tetragonal ordered Ge₀.₂₅Si₀.₇₅ (P4̄m2, no. 115), point defect Cr_Ge, alloy with an ordered atomic arrangement by r2SCAN meta-GGA → distance from the Cr atom to its nearest neighbour, Si (charge 0) 2.41 Å, displacement of the Cr atom from the lattice site (charge 0) 0.06 Å, distance from the Cr atom to its nearest neighbour, Si (charge -1) 2.41 Å, displacement of the Cr atom from the lattice site (charge -1) 0.06 Å
diamond cubic Si (Fd-3m), interstitial Cr by HSE06 hybrid DFT → distance from the Cr atom to its nearest neighbour, Si (charge +1) 2.46 Å, distance from the Cr atom to its nearest neighbour, Si (charge 0) 2.44 Å
zinc-blende Ge₀.₅Si₀.₅, point defect Crᵢ by DD-RSH-CAM → distance from the Cr atom to its nearest neighbour, Si (charge +1) 2.50 Å, distance from the Cr atom to its nearest neighbour, Si (charge 0) 2.49 Å